vanadium molybdenum silicide V2MoSi2 in P4/mbm, #127 by MACE-MPA-0 (machine-learned potential) -> atomic volume 13.3 Å^3/atom